First-principles data

compound  symmetry  theory  result
Mg$_2$Rh$_2$P  P4/mbm, no. 127  r2SCAN  average volume of magnesium atoms by Bader partitioning 6.0 Å3; average volume of rhodium atoms by Bader partitioning 23.9 Å3; average volume of phosphorus atoms by Bader partitioning 18.8 Å3
FeCoGa  I4mm, no. 107  r2SCAN  Fe–Co nearest-neighbor distance 2.43 Å; Co–Ga nearest-neighbor distance 2.53 Å
lead hexafluorozirconate  Cmme, no. 67  r2SCAN  2p-projected electron count per F site in the occupied bands 5.6; DOS-weighted average of E − E$_{VBM}$ over occupied F 2p states -2.53 eV
Nb4O5  P42/nmc  r2SCAN  G 127 GPa; Young's modulus 325 GPa; ν 0.28; density 7.02 g cm⁻³; bulk modulus under hydrostatic loading 247 GPa; universal anisotropy factor A$_U$ 0.03